Computed values

Crystal & Space group & Case & Functional & Remark & Result \\
\hline
rhombohedral S$_{5}$SeSn$_{3}$ & R3 & - & DFT (LDA) & - & electron effective mass 0.30 m_0 \\
B19 PtV & - & - & DFT-HSE06 & doubtful: it includes the strain energy of another functional's geometry & E$_{form}$ -0.61 eV/atom \\
tetragonal K$_{2}$O$_{4}$Te & I4/mmm & in the unit cell of Rb$_{2}$TeO$_{4}$ & DFT-PBEsol & doubtful: two programs disagree under PBEsol & calculated bandgap energy 0.98 eV \\
rhombohedral V$_{2}$WC$_{2}$ (vanadium tungsten carbide) & R3m & - & DFT-r2SCAN & - & bulk resistivity × MFP, c direction 6.250 10⁻¹⁶ Ω m² \\
lithium niobate-type GeO$_{3}$Zn & - & -1% uniaxial deformation along [11$\bar{2}$0] & DFT-r2SCAN & - & a 5.017 angstrom; lattice parameter c 13.08 angstrom; theoretical density 6.542 g/cc; ⟨d$_{NN}$⟩ 1.887 angstrom; shortest Ge–neighbor distance in the first coordination shell 1.862 angstrom; distance from Ge to its farthest first-shell neighbor 1.958 angstrom \\
tetragonal intermetallic CaAl$_{3}$Au$_{4}$ & P4/mmm & - & DFT-r2SCAN & - & volume 17.8 Å^3/atom \\
hexagonal WN (tungsten nitride) & P$\bar{6}$2m & - & DFT-PBEsol & - & calculated bandgap energy 0.00 eV \\
orthorhombic Mn$_{2}$GaSi (manganese gallium silicide) & Cmmm & - & DFT-r2SCAN & - & calculated bandgap energy 0.00 eV \\